Computed values

We ran DFT-r2SCAN on SrLaGe2 (Pmc21) and found that its computed bandgap is 0.00 eV.